DFT results

At the PET-OMat-S (machine-learned potential) level, monoclinic ordered Hf0.5Zr0.5TaNb in No. 8 shows a HfTaNb–ZrTaNb mixing energy (P3m1 endmembers as reference) of 0.302 meV atom⁻¹.